Calculated properties

We ran r2SCAN+rVV10 on the band of the bend of OH bonded to two Al (one mode per cell) at the reacting site before the step O-HfCl3* + H2O → O-HfCl2(OH)* + HCl (earlier: HfCl4 binds at O-H and loses Cl as HCl) on hydroxylated alpha-Al$_2$O$_3$ (0001) carrying 15.3 × 10¹⁴ bridging OH/cm² (1.4 nm² surface cell) (remark: such values missed their lab check in r2SCAN+rVV10) and found that its harmonic frequency ω is 938 cm⁻¹.
We ran r2SCAN+rVV10 on the band of the scissor of SiH2 bonded to Cl and Si (one mode per cell) at the reacting site after the step SiH2Cl2(g) → SiH2Cl* + Cl* (at the two atoms of one dimer (bare Si and bare Si)) on Si(001)-(2×1):H surface (termination intact outside the sites involved) (2.4 nm² surface cell) (remark: the product may have lower forms) and found that its harmonic frequency ω is 927 cm⁻¹ and its harmonic frequency of the deuterated isotopologue (D replacing H) is 671 cm⁻¹.
We ran ωB97X-D3(BJ) on gaseous WBr3⁺ (triplet, cation of: tungsten tribromide) (remark: a ground state's spin is unsure) and found that its harmonic frequency ω_1 (of 6 modes, lowest first) is 31 cm⁻¹, its harmonic frequency ω_2 (of 6 modes, lowest first) is 36 cm⁻¹, its harmonic frequency ω_3 (of 6 modes, lowest first) is 71 cm⁻¹, its harmonic frequency ω_4 (of 6 modes, lowest first) is 291 cm⁻¹, its harmonic frequency ω_5 (of 6 modes, lowest first) is 327 cm⁻¹ and its harmonic frequency ω_6 (of 6 modes, lowest first) is 345 cm⁻¹.
When Si-site C next to Si-site C ($\mathrm{C_{Si}}$–$\mathrm{C_{Si}}$) in α-quartz SiO$_2$ (charge +1, C1 symmetry, local vibrational mode: the 2nd highest of 5) is calculated with RPBE at r2SCAN's lattice (remark: its lab check passed, but had no case like this), the harmonic frequency ω is 1499 cm⁻¹.
When O-site S next to Ga-site Be ($\mathrm{S_{O}}$–$\mathrm{Be_{Ga}}$) in β-Ga$_2$O$_3$ [C2/m, No. 12] (charge +3, at a 6-fold site of Ga and a 4-fold site of O, C1 but nearly Cs symmetry, local vibrational mode: the 2nd highest of 3, an asymmetric O-S-O stretch) is calculated with PBEsol at r2SCAN's lattice (remark: its lab check passed, but had no case like this; the structure may be metastable in r2SCAN), the harmonic frequency ω is 877 cm⁻¹.
When the band of the scissor of NH2 bonded to Si (one mode per cell) at the reacting site after the step N-H* + SiH3(NiPr2) → N-SiH3* + HNiPr2 on β-Si$_3$N$_4$(0001) with NH$_2$ and NH coverages of 6.0 and 6.0 nm⁻² (1.5 nm² surface cell) is calculated with r2SCAN+rVV10 (remark: such values missed their lab check in r2SCAN+rVV10; the product may have lower forms), the harmonic frequency ω is 1529 cm⁻¹ and the harmonic frequency of the deuterated isotopologue (D replacing H) is 1140 cm⁻¹.
When N-site P next to N-site As ($\mathrm{P_{N}}$–$\mathrm{As_{N}}$) in wurtzite GaN [P6$_3$mc, No. 186] (charge +2, C1 symmetry, local vibrational mode: the 2nd highest of 2, in a phonon gap) is calculated with PBEsol at r2SCAN's lattice (remark: its lab check passed, but had no case like this), the harmonic frequency ω is 436 cm⁻¹.
We ran r²SCAN on Si on C's site next to vanadium (V, which isn't a vacancy) on Si's site in 4H-SiC [P63mc] (4H polytype, charge +2, Cs symmetry, local vibrational mode: the 2nd highest of 5, mostly of atoms other than the defect's Si, in a phonon gap) (remark: its lab check passed, but had no case like this) and found that its harmonic frequency ω is 705 cm⁻¹ and its harmonic LVM frequency ω with ³⁰Si instead of ²⁸Si as the defect Si atom is 704 cm⁻¹.
We ran ωB97X-D3(BJ) on gaseous Mn(OH) (name: hydroxomanganese) and found that its harmonic frequency ω_1 (of 3 modes, lowest first) is 238 cm⁻¹, its harmonic frequency ω_2 (of 3 modes, lowest first) is 664 cm⁻¹ and its harmonic frequency ω_3 (of 3 modes, lowest first) is 3984 cm⁻¹.
When H in an interstitial position ($\mathrm{H_{i}}$) in zinc-blende SiGe [F$\bar{4}$3m, No. 216] (an ordered alloy, charge -1, C3v symmetry, local vibrational mode: the highest of 3, mainly a stretch of Si-H) is calculated with RPBE at r2SCAN's lattice (remark: rough, as the stretch pulls hard on its neighbours), the harmonic wavenumber for a supercell of 64 lattice sites with single-k-point sampling is 1404 cm⁻¹.
When gaseous MgI2⁺ (doublet, cation of: magnesium diiodide) is calculated with ωB97X-D3(BJ), the harmonic frequency ω_1 (of 3 modes, lowest first) is 93 cm⁻¹, the harmonic frequency ω_2 (of 3 modes, lowest first) is 297 cm⁻¹ and the harmonic frequency ω_3 (of 3 modes, lowest first) is 365 cm⁻¹.
When the band of the skeletal bend at C bonded to Mo and O (mixed with the skeletal bend at Mo bonded to five C and O; skeletal bend at O bonded to C and Hf; the 3rd highest in wavenumber of 3 such; 4 modes per cell) at the reacting site after the step Mo(CO)6 → Mo(CO)5* + CO on hydroxylated monoclinic HfO2(-111), with 2.3 terminal OH and 2.3 bridging OH per nm² (1.3 nm² cell) is calculated with r2SCAN+rVV10 (remark: such values missed their lab check in r2SCAN+rVV10; the product may have lower forms), the intensity-weighted mean harmonic frequency is 379 cm⁻¹ and the harmonic frequency of the deuterated isotopologue (D replacing H) is 378 cm⁻¹.
We ran rev-vdW-DF2 on the band of the O-H stretch of OH bonded to Ge (4 modes per cell) on Ge(100)-(2×1), with one OH and one H on each dimer, and every OH on the same side of the row (1.3 nm² cell) and found that its intensity-weighted mean harmonic frequency is 3623 cm⁻¹.
When the band of the C-C stretch of CH bonded to two C (mixed with the C-C stretch of CH bonded to two C and Cu; the 2nd highest in wavenumber of 3 such; one mode per cell) at the reacting site after the step aniline → NHPh* + H* (aniline dissociates at a bond to H) on bare Cu(111) (0.9 nm² cell) is calculated with GGA-PBEsol (remark: such values missed their lab check in r2SCAN+rVV10; the product may have lower forms), the harmonic frequency ω is 1356 cm⁻¹.
When gaseous SeOF (name: fluorooxoselenium) is calculated with ωB97X-D3(BJ), the harmonic frequency ω_1 (of 3 modes, lowest first) is 308 cm⁻¹, the harmonic frequency ω_2 (of 3 modes, lowest first) is 668 cm⁻¹ and the harmonic frequency ω_3 (of 3 modes, lowest first) is 1022 cm⁻¹.
We ran rev-vdW-DF2 on the band of the symmetric N-C stretch of CH3 bonded to N (mixed with the rock of CH3 bonded to N; 4 modes per cell) at the reacting site after the step Hf(NMe2)4 → Hf(NMe2)3* + NMe2* on bare Ru(0001) (1.0 nm² cell) (remark: such values missed their lab check in r2SCAN+rVV10; the product may have lower forms) and found that its intensity-weighted mean harmonic frequency is 934 cm⁻¹.
We ran GGA-PBEsol on the band of the bend of OH bonded to Hf and Zr (the 2nd highest in wavenumber of 3 such; one mode per cell) at the reacting site after the step O-H* + HfCl4 → O-HfCl3* + HCl on hydroxylated m-ZrO$_2$($\bar{1}$11) with 4.5 bridging OH/nm² (1.3 nm² surface cell) (remark: such values missed their lab check in r2SCAN+rVV10; the product may have lower forms; less sure, as it couples to atoms that were held) and found that its harmonic frequency ω is 581 cm⁻¹.
We ran HSE06 at r2SCAN's lattice on N in an interstitial position ($\mathrm{N_{i}}$) in indium gallium zinc oxide (InGaZnO$_4$) [P2/m, No. 10] (Ga and Zn ordered in rows, charge +2, C1 symmetry, local vibrational mode: the highest of 3 found about its light atoms) (remark: its lab check passed, but had no case like this; further local modes may be missing) and found that its harmonic frequency ω is 1246 cm⁻¹.